{"compound": "amorphous ZrO2 film with TiN(001) top and bottom electrodes and 5.2 × 10¹⁴ cm⁻² of extra oxygen", "system": "O on N's site (in the electrode's outer plane; nearest its centre are O at 0.0 Å, Ti at 2.0 Å and Ti at 2.2 Å) in a stack", "method": "PBEsol on r²SCAN geometries", "remark": "atoms' shifts narrowly missed their lab check; one small model of the interface", "initial-state Ti 2p binding-energy shift caused by the defect (one atom 2.0 Å from the defect's centre) [eV]": 0.11, "initial-state Ti 2p binding-energy shift caused by the defect (mean over 2 atoms 2.2 Å from the defect's centre, the lower in value of 2 sorts there) [eV]": 0.08, "initial-state Ti 2p binding-energy shift caused by the defect (one atom 2.2 Å from the defect's centre, the higher in value of 2 sorts there) [eV]": 0.19, "initial-state Ti 2p binding-energy shift caused by the defect (one atom 2.3 Å from the defect's centre) [eV]": 0.15, "initial-state O 1s binding-energy shift caused by the defect (one atom 2.5 Å from the defect's centre) [eV]": 0.01, "initial-state N 1s binding-energy shift caused by the defect (mean over 4 atoms 2.9 Å from the defect's centre) [eV]": 0.04}